DFT results

| formula | case | method | remark | O 1s XPS binding energy shift (initial-state approximation) referenced to the mean of all O sites in the defect-free film [eV] | initial-state contribution to the O 1s binding energy shift, referenced to the same atom with no defect present [eV] |
|---|---|---|---|---|---|
| low-density non-crystalline InGaZnO4 (mass density 5.24 g/cm³) | O atom (bonded to 2 In and 2 Zn; 3.16 Å from the defect) at an O vacancy (charge 0; the missing O was bonded to 2 Ga and 1 Zn; nearest metals Ga at 1.4 Å, Ga at 1.6 Å, Zn at 2.2 Å, Ga at 3.3 Å and In at 3.3 Å) | r²SCAN | not checked against measurements; a learned potential made the glass; with the core hole its sign may differ | 0.18 | 0.22 |